r²SCAN+U run on monoclinic nickel aluminum oxide (NiAl2O4) [Cm, #8] finished: formation energy from the elements = -2.77 eV per atom [measured: NiAl2O4 (Fd-3m): formation enthalpy = -1915.9 kJ/mol (298 K)]
DFT (r2SCAN) run on Y2AgGe2 [P4/mbm] finished: formation energy from the elements = -0.78 eV per atom
DFT (r2SCAN) run on Hf2Ir3Zn2 [C2/m] finished: formation energy from the elements = -0.72 eV per atom
DFT (r2SCAN) run on monoclinic Sr8Mg2Au intermetallic [C2/m, #12] finished: formation energy from the elements = -0.13 eV per atom
DFT (r2SCAN) run on tetragonal magnesium copper phosphide (MgCuP) [P4/nmm, #129] finished: formation energy from the elements = -0.49 eV per atom
DFT (r2SCAN) run on Ba2CuWO6 [I4/mmm] finished: formation energy from the elements = -2.50 eV per atom
DFT (r2SCAN) run on orthorhombic WRh5 intermetallic [Amm2, #38] finished: formation energy from the elements = -0.14 eV per atom
DFT (r2SCAN) run on tetragonal Pd15GaBi4 intermetallic [P4/mmm, #123] finished: formation energy from the elements = -0.27 eV per atom
DFT (r2SCAN) run on rhombohedral Zr3PdZn8 intermetallic [R3m, #160] finished: formation energy from the elements = -0.37 eV per atom
r²SCAN+U+rVV10 run on C4H6K2MoO11 [P21] finished: formation energy from the elements = -1.12 eV per atom
DFT (r2SCAN) run on orthorhombic Sc3Zr intermetallic [Pmm2, #25] finished: formation energy from the elements = 0.02 eV per atom
DFT (r2SCAN) run on orthorhombic Eu2Pt3Sn5 intermetallic [Cmc2_1, #36] finished: formation energy from the elements = -0.81 eV per atom
r²SCAN+rVV10 run on monoclinic AuTlCl2F2 [C2/c, #15] finished: formation energy from the elements = -1.16 eV per atom
DFT (r2SCAN) run on BaPt2Ga3 [Cmcm] finished: formation energy from the elements = -0.79 eV per atom
r²SCAN+rVV10 run on Cs2KNbPo4 [I-42m] finished: formation energy from the elements = -0.74 eV per atom
DFT (r2SCAN) run on trigonal RbGaSe2O8 [P-3, #147] finished: formation energy from the elements = -1.24 eV per atom
r²SCAN+rVV10 run on triclinic C9H9N3O5 [P-1, #2] finished: formation energy from the elements = -0.20 eV per atom
r²SCAN+rVV10 run on GdAlCl6 [C2] finished: formation energy from the elements = -2.22 eV per atom
DFT (r2SCAN) run on hexagonal magnesium rhodium arsenide (MgRhAs) [P-62m, #189] finished: formation energy from the elements = -0.65 eV per atom
r²SCAN+rVV10 run on orthorhombic cesium indium sulfide (CsIn7S9) [Pmmn, #59] finished: formation energy from the elements = -0.86 eV per atom
r²SCAN+rVV10 run on triclinic C2H6N8O3 [P-1, #2] finished: formation energy from the elements = -0.16 eV per atom
DFT (r2SCAN) run on Mg8Ni2In [C2/m] finished: formation energy from the elements = -0.07 eV per atom
r²SCAN+rVV10 run on monoclinic Sb4O5F2 [P2_1/c, #14] finished: formation energy from the elements = -1.67 eV per atom
r²SCAN+rVV10 run on rhombohedral La8Ge3Se4S [R-3m, #166] finished: formation energy from the elements = -1.88 eV per atom